First-principles data

Q: What does HSE06 on r²SCAN geometries give for an O atom (bonded to 3 Ga; 3.32 Å from the defect) at an O vacancy holding one H (charge -1; as H on metal; the missing O was bonded to 3 Ga; nearest metals Ga at 1.5 Å, Ga at 2.0 Å, Zn at 2.7 Å, Ga at 2.8 Å and Zn at 3.4 Å) in amorphous Ga-Zn oxide (Ga:Zn = 2:1) (remark: such values missed their lab check; a learned potential made the glass; metals trap two of the electrons)?
A: The ¹⁷O quadrupole coupling C_Q (eQV_zz/h) is 3.97 MHz.

Q: What does HSE06 on r²SCAN geometries give for an O atom (bonded to 3 Ga at 1.82 to 2.19 Å) in amorphous GaZnO_x (Ga/Zn = 5/1) (melt-quench model no. 6, without defects) (remark: such values missed their lab check; a learned potential made the glass)?
A: The ¹⁷O quadrupole coupling C_Q (eQV_zz/h) is 4.10 MHz.